Simulation summary

- CaMg₂N₂(0001) [P3̄m1]/CrGeTe₃(0001) [R3̄] interface: r2SCAN+rVV10 W_sep 0.590 J/m², d_min (film–substrate) 3.09 Å, interfacial dipole energy -1.55 eV
- LiPd(101̄0) [P6̄m2]/In(101) [I4/mmm] interface, fit 2: r2SCAN+rVV10 W_sep 2.47 J/m², d_min (film–substrate) 2.65 Å, Φ(LiPd) − Φ(In) 0.452 eV
- Si(110) [Fd3̄m]/La₂Hf₂O₇(110) [Fd3̄m] interface: r2SCAN+rVV10 W_sep 1.34 J/m², d_min (film–substrate) 1.72 Å, interfacial dipole energy 2.06 eV
- Ca₂Al₂O₅(010) [Ima2]/K₃AuO(110) [Pm3̄m] interface: r2SCAN+rVV10 W_sep 0.965 J/m², d_min (film–substrate) 1.74 Å, interfacial dipole energy 2.70 eV
- CaNb₂O₆(100) [Pbcn]/TiO₂(112) [I4₁/amd] interface, fit 2: r2SCAN+rVV10 W_sep 0.451 J/m², d_min (film–substrate) 2.50 Å, interfacial dipole energy -1.72 eV
- Ba₂ZrS₄(001) [I4/mmm]/AlGaAs₂(001) [P4̄m2] [zincblende (100)] interface: r2SCAN+rVV10 W_sep 0.600 J/m², d_min (film–substrate) 2.34 Å, interfacial dipole energy -1.96 eV
- TiAl₃(112) [I4/mmm]/HoTl(110) [Pm3̄m] interface, fit 4: r2SCAN+rVV10 W_sep 2.23 J/m², d_min (film–substrate) 2.81 Å, Φ(TiAl₃) − Φ(HoTl) 0.373 eV
- Mg(0001) [P6₃/mmc]/IrSi(010) [Pnma] interface: r2SCAN+rVV10 W_sep 3.00 J/m², d_min (film–substrate) 2.57 Å, Φ(Mg) − Φ(IrSi) -1.16 eV
- NbP(101) [I4₁md]/ThSiO₄(110) [I4₁/amd] interface: r2SCAN+rVV10 (remark: this method failed a lab check: work of separation) W_sep 1.07 J/m²
- R-3m CuInO2(11-20) on P-4m2 InGaP2(100) [zincblende (110)]: r2SCAN+rVV10 W_sep 0.949 J/m², d_min (film–substrate) 1.94 Å, interfacial dipole energy -0.860 eV
- LaCuO₃(011̄2) [R3̄c]/Hf₃Te₂(001) [I4/mmm] interface, fit 2: r2SCAN+rVV10 W_sep 0.713 J/m², d_min (film–substrate) 3.21 Å, Φ(LaCuO₃) − Φ(Hf₃Te₂) 1.84 eV
- TiN(100) [Fm3̄m]/AlGa₃N₄(010) [Cm] [wurtzite (11-20)] interface: r2SCAN+rVV10 (remark: this method failed a lab check: work of separation) W_sep 1.25 J/m²
- Na(100) [Im3̄m]/ScAl₃(100) [Pm3̄m] interface, fit 4: r2SCAN+rVV10 W_sep 1.04 J/m², d_min (film–substrate) 3.07 Å, Φ(Na) − Φ(ScAl₃) -1.76 eV
- HfB₂(0001) [P6/mmm]/ScPd₃(111) [Pm3̄m] interface: r2SCAN+rVV10 W_sep 4.61 J/m², d_min (film–substrate) 2.23 Å, Φ(HfB₂) − Φ(ScPd₃) 1.66 eV
- Fm-3m CdF2(111) on P63mc ZnO(0001)A: r2SCAN+rVV10 W_sep 1.33 J/m², d_min (film–substrate) 1.95 Å, interfacial dipole energy 0.169 eV
- R-3m Bi(0001) on Fm-3m Co2FeAl(111): r2SCAN+rVV10 W_sep 1.78 J/m², d_min (film–substrate) 2.62 Å, Φ(Bi) − Φ(Co₂FeAl) 0.239 eV
- Cu₂ZnGeSe₄(101) [I4̄2m]/CdSe(110) [F4̄3m] interface: r2SCAN+rVV10 W_sep 0.686 J/m², d_min (film–substrate) 2.31 Å, interfacial dipole energy 0.250 eV
- ZnGeN₂(100) [Pna2₁]/MgSiN₂(100) [Pna2₁] interface: r2SCAN+rVV10 W_sep 4.42 J/m², d_min (film–substrate) 1.76 Å, interfacial dipole energy 0.873 eV
- MoO₃(100) [Pnma]/Si(110) [Fd3̄m] interface, fit 4: r2SCAN+rVV10 W_sep 1.50 J/m², d_min (film–substrate) 1.63 Å, interfacial dipole energy 1.42 eV
- Pnma Sb2Se3(100) on I-42d CuInS2(110): r2SCAN+rVV10 W_sep 0.385 J/m², d_min (film–substrate) 2.52 Å, interfacial dipole energy -0.733 eV
- SrMg(100) [Pm3̄m]/Ti₉Se₂(010) [Pbam] interface: r2SCAN+rVV10 W_sep 1.73 J/m², d_min (film–substrate) 2.69 Å, Φ(SrMg) − Φ(Ti₉Se₂) -0.557 eV
- NbIr₃(111) [Pm3̄m]/HfS₂(0001) [P3̄m1] interface: r2SCAN+rVV10 (remark: this method failed a lab check: work of separation) W_sep 1.36 J/m²
- Nd(0001) [P6₃/mmc]/La(0001) [P6₃/mmc] interface: r2SCAN+rVV10 W_sep 1.77 J/m², d_min (film–substrate) 3.73 Å, Φ(Nd) − Φ(La) -0.0346 eV
- RuAl(111) [Pm3̄m]/Bi₂Te₂Se(0001) [R3̄m] interface: r2SCAN+rVV10 (remark: this method failed a lab check: work of separation) W_sep 2.63 J/m²